GGA-PBEsol run on (0 0 1) ordered Mg0.5Zn0.5O surface in I41/amd, 6.4 Å thin film finished: surface energy = 0.9 J/m²
GGA-PBE run on ordered CoGe0.25Si0.75 in R3, nickel dopant on a cobalt site (next to 6 Co, 1 Ge and 6 Si), 1 out of 16 (remark: doubtful) finished: substitution energy = 0.1 eV